- adsorbed SiH2N(CH3)2 on the Si-terminated (011) facet of IrSi (axes chosen so that b < a < c): rev-vdW-DF2 (remark: this method missed its lab check; some starts fell apart, so it may be short-lived) formation energy relative to CH4(g), NH3(g), SiH4(g) and H2(g) -1.03 eV
- tetragonal AlTiN2 [I41/amd], aluminum-site copper (Cu_Al), ordered alloy: PBEsol on r2SCAN geometries (remark: not checked against measurements) solution energy of Cu relative to bulk Cu and bulk Al 3.19 eV
- sinoite (disilicon dinitride oxide), silicon-site rhodium (Rh_Si), Δμi = 0 for all elements, relative to the elemental phases: HSE06 hybrid DFT (remark: a hybrid suits this metal reservoir poorly; not checked against measurements) energy of formation for net charge -3 with the electron chemical potential at the VBM 19.98 eV, energy of formation for net charge -4 with the electron chemical potential at the VBM 25.90 eV
- layered hexagonal (held flat) ZnO with Mg on 50% of the cation sites, clamped to the wurtzite phase's (0001) plane at +2% biaxial strain, one quasi-random Zn24Mg24O48 cell: r2SCAN meta-GGA (remark: the same calculation in HSE06 missed its lab check) computed bandgap (counting any defect levels) 2.6 eV
- unsupported 10-cation-layer HfO2 (-111) slab cleaved from the monoclinic P21/c phase, nothing adsorbed on either face: r2SCAN on r2SCAN+rVV10 geometries (remark: not checked against measurements) surface energy (mean of both faces) 1.3 J/m^2, relative energy with the bulk monoclinic (P21/c) phase set to zero 170.9 meV per cation, size of the vacuum-level shift from one face to the other 0.00 eV
- fluorosilicate glass (SiOF) with 7% F (modelled as Si36F8O68), one Kr atom, at one cell's bottleneck, in a ring of 8 Si and 8 O atoms, centred 2.41 Å from the nearest atom of the undisturbed glass, closest contact Kr to O 2.83 Å: PBE0-D3(BJ) on r2SCAN+rVV10 geometries (remark: not checked against measurements; the glass is a bond-switching model) energy barrier for permeation from the gas phase to the highest saddle point on the most favourable path through the glass 0.79 eV, migration barrier from the lowest-energy site to the highest saddle point on the most favorable path through the glass 1.08 eV
- α-gallia, phosphorus in an interstitial position (P_i): r2SCAN with HSE06 band edges (remark: a lower state may be missing) most positive thermodynamically stable charge state 5 e, minimum stable charge q_min 0.00 e
- C on Si's site near the interface of HfO2/SiO2 on Si0.75Ge0.25(001) strained to Si, 3.1 Å from interface 1 into the Si0.75Ge0.25, whose upper (001) face abuts SiO2: r2SCAN meta-GGA (remark: one site in one model; shallow levels aren't counted) stable charge state q for EF anywhere in the Si0.75Ge0.25 band gap 0.00 e
- Al3Sc [Pm-3m], free-standing 1.02 nm thick (100) film, 5 atomic layers, both faces Al-terminated, with 6 Cl atoms/nm² adsorbed in an ordered layer on the top face, 300 K, current along [011]: PBEsol on rescaled r2SCAN geometries (remark: not checked against measurements) width-normalized ballistic conductance 5.08 G₀/nm, ballistic electrical conductance divided by cross-section area 0.387 ×10¹⁵ S/m², bulk-normalized ballistic conductance per area 0.671, fraction of bulk conductivity at the same constant scattering time 0.546, fraction of the adsorbate-free film's ballistic conductance along the same lattice direction 0.745
- H_i defect in amorphous In-Ga-Sn oxide, cation ratio In:Ga:Sn = 4:1:1, charge +1, hydroxyl configuration, O coordinated to Sn at 2.10 Å and In at 2.22 Å, second-nearest O to H at 1.6 Å: r2SCAN meta-GGA (remark: a learned potential made the glass; this method's wavenumbers just missed their lab check) harmonic wavenumber of the O–H stretching mode 3085 cm⁻¹, O–H bond distance 0.998 Å, QTAIM charge of H 0.63 e
- L12 Rh3Zr [Pm-3m], crystal structure from r2SCAN: HSE06 + Boltzmann transport with a constant relaxation time (remark: the same calculation in r2SCAN missed its lab check on Hall coefficients for a constant mean free path) ordinary Hall effect (OHE) coefficient at 295 K (weak field, negative for electrons) 1.97 ×10⁻¹⁰ m³/C
- amorphous SiO2 with one added Cu atom, in charge state +2, EF = (E_VBM + E_CBM)/2, averaged over the most favourable site per cell: DD-PBE0 on r2SCAN geometries (remark: not checked against measurements; a learned potential made the glass) formation energy with μ_Cu set to the energy of an isolated Cu atom -0.07 eV
- clean Mo(110), reaction SiH3(NiPr2) → SiH3* + NiPr2* (dissociative adsorption), 1.12 nm² supercell: r2SCAN+rVV10 change in activation energy on including ZPE, with the adsorbed state as the initial state -0.06 eV, ZPE correction to the apparent activation barrier, measured from the separated reactants -0.11 eV, zero-point vibrational energy (ZPVE) correction to the adsorption energy of the reactant before it reacts -0.05 eV, ZPE(product) − ZPE(separated reactants) -0.14 eV
- CuAu-type In0.5Ga0.5As, migration of the silicon interstitial, an ordered alloy, path: the lowest for long-range travel within one plane, charge +2: r2SCAN meta-GGA (remark: a rival form or path lies close; not checked against measurements) lowest eigenvalue of the saddle-point elastic dipole tensor relative to the orientation-averaged ground state (positive for lattice expansion) -3.7 eV, second-largest eigenvalue of the migration dipole tensor P_sad − ⟨Pgs⟩, ground state averaged over its orientations, positive sign for dilation -1.7 eV, highest principal value of the activation elastic dipole tensor (saddle point minus orientation-averaged ground state, positive for expansion) 11.9 eV
- interstitial F in amorphous In-Ga oxide (In:Ga = 2:1), at a site where it rests at charge -1 as a fluoride ion, with F bonded to In at 2.09 Å, In at 2.40 Å, In at 2.41 Å, Fermi level at the conduction band minimum, against ½F2: HSE06 (relaxed in HSE06) (remark: a learned potential made the glass; not checked against measurements; one site in one model; includes a lasting rearrangement of the glass) E^f (q = -1) -3.06 eV
- Σ77 (645)[11-2] symmetric tilt grain boundary in fcc Rh: r2SCAN meta-GGA (remark: this method missed its lab check) grain-boundary energy γGB 1.274 J/m^2, excess volume per unit interface area 0.22 Å
- wz-Ga0.75Sc0.25N with a cation-site Lu concentration of 12.5%, σ = 0, single SQS configuration, Ga30Sc12Lu6N48: r2SCAN meta-GGA (remark: not checked against measurements) cell length a 3.351 Å, unit-cell dimension along the c axis 5.200 Å
- fluorinated wurtzite ZnO(10-10) with 11.9 F/nm², reaction Zn* + PMe3(g) → Zn(PMe3)* at a top Zn atom (originally bonded to 4 F and 1 O), 1.34 nm² supercell: HSE06-D3(BJ)//r2SCAN+rVV10 (remark: not checked against measurements; a state may be metastable; the surface is metastable, as it has a lower form) energy of reaction for ligand uptake -1.28 eV
- gas-phase dissociative ionization e⁻ + HfCp2Me → HfCp2 + CH3⁺ + 2 e⁻: B2GP-PLYP-D3(BJ)//ωB97X-D3(BJ) (remark: not checked against measurements; a ground state's spin is unsure) Eth (thermochemical, 0 K) 12.99 eV
- Zn in place of one Al atom 2.2 Å below the Al/Rh-terminated RhAl(110) surface: rev-vdW-DF2 signed vertical distance of Zn above the clean slab's top atoms -2.22 Å, Zn off-centering distance 0.03 Å, r(Zn–nearest Rh) 2.54 Å, r(Zn–nearest Al) 2.96 Å, AIM atomic charge q_Zn 0.39 e, maximum host-atom displacement Δr_max 0.04 Å
- interstitial oxygen near the interface between amorphous Al2O3 and the underlying amorphous InGaZn4O7, defect bonded to 2 Al and 1 In at q = +1 and to 2 Al and 1 In at q = -2, located in amorphous Al2O3 1.4 Å from interface 2: TASK (remark: one site in one model; a metastable level in HSE06; the glass itself may hold the carrier; the defect moves or rebonds away from this site; its depth differs with its charge; the same calculation in HSE06 missed its lab check) 0/-1 trap level above the valence band edge of amorphous InGaZn4O7 0.70 eV, -1/-2 trap level above the valence band edge of amorphous InGaZn4O7 0.25 eV
- NH2NH(ads) → NH2(ads) + NH(ads) on ε-TaN(10-11) (N termination): RPBE//rev-vdW-DF2 (remark: not checked against measurements) reaction energy E_rxn, non-interacting separate adsorbates -3.01 eV
- 3C-SiC [F-43m], B on C's site next to a vacancy of C, in its lowest form at each charge: r2SCAN meta-GGA (remark: not checked against measurements) lowest principal value of the elastic dipole tensor for q = -1, EF = E_VBM (positive = expansive) -5.5 eV, second-largest principal value of the elastic dipole tensor Pij at q = -1 with the Fermi level at the valence band edge (positive sign for expansion) -3.0 eV, largest principal value of the elastic dipole tensor in charge state -1 with the Fermi level at the VBM (positive for lattice expansion) 20.7 eV
- In2S3 monolayer in the α-In2Se3 structural family, biaxial strain: +4%, polarization reversal: uniform, lattice: fixed: r2SCAN+rVV10 (remark: not checked against measurements) switching barrier 83.38 meV per 5-atom cell
- single gas-phase pair of neutral K and Cd atoms, CM-frame energies, classical scattering off the repulsive wall of the lowest electronic state found: scalar-relativistic ωB97M-V (remark: not checked against measurements) momentum-transport cross section for collisions at 100 eV 4.34 Å², momentum-transport cross section for collisions at 300 eV 2.56 Å², momentum-transport cross section for collisions at 1000 eV 1.37 Å², momentum-transport cross section for collisions at 3000 eV 0.676 Å²
- wurtzite gallium(III) nitride [P63mc], interstitial nitrogen (N_i), charge +2, spin 1/2, about C1 symmetry, nucleus: Ga with 4 N at 1.88 to 2.05 Å, 2.7 Å from the atom with the most spin: HSE06 hybrid DFT (remark: the isotropic part lacks core polarization) ⁶⁹Ga A-tensor eigenvalue of least magnitude 42.2 MHz, intermediate-magnitude principal value of the ⁶⁹Ga hyperfine tensor 42.5 MHz, gallium-69 hyperfine parameter along the principal axis of strongest coupling 102 MHz
- wz-GaN with a cation-site In concentration of 25%, stress-free, Ga36In12N48 SQS supercell, one configuration, monodomain: GGA-PBEsol (remark: the same calculation in r2SCAN+rVV10 missed its lab check) piezoelectric coefficient d33 3.9 pm/V, piezoelectric coefficient d31 -2.0 pm/V, piezoelectric coefficient d15 -4.3 pm/V, d33,f (clamped film, along c) 2.72 pm/V
- N2O/Si0.5Ge0.5(100) with OH bonded to the dimer Si and H bonded to the dimer Ge, alternating from side to side along the row, molecularly adsorbed at 0.82 per nm²: r2SCAN+rVV10 (remark: one random arrangement of the alloy; at best metastable, as a reacted form is lower in r2SCAN+rVV10) surface deformation energy 0.03 eV, deformation energy of the adsorbate 0.00 eV, E_int between the deformed adsorbate and surface -0.32 eV, Ec^nl contribution to E_ads -0.13 eV, ΔZPVE upon adsorption 0.02 eV, maximum adsorbate vibrational wavenumber (harmonic approximation) 2353 cm⁻¹
- wurtzite GaN with In on 16.7% of the cation sites, (0001) film at +2% biaxial strain, one quasi-random Ga40In8N48 cell: GGA-PBEsol (remark: not checked against measurements) static relative permittivity εr normal to c at constant strain 11.53, static k value along c at fixed strain 12.36
- TiAl [P4/mmm], P migration by the interstitial mechanism, in the fastest direction, along [001], under 1 bar of P2, as if the solution stayed dilute and no compound formed: PBEsol + harmonic transition-state theory on rescaled r2SCAN geometries and vibrations (remark: not checked against measurements; run without spin, though r2SCAN would give the crystal moments; beyond the dilute limit, so only a formal value) log10 permeability in atoms/(m·s) at 100 °C 1.0
- ordered inverse spinel zinc orthostannate [P4122], tin-site strontium (Sr_Sn): r2SCAN with HSE06 band edges + a polaron self-interaction correction (remark: such peaks were too low in GaN) Eem (radiative e⁻ capture, initial charge -1) 0.90 eV
- alpha-aluminium oxide [R-3c], aluminum-site phosphorus (P_Al), defect charge of +2: HSE06 hybrid DFT P self-force constant along the softest principal axis 36.5 eV/Å², intermediate principal on-site spring constant k_mid of phosphorus 39.2 eV/Å², on-site force constant of P along the stiffest direction 39.2 eV/Å²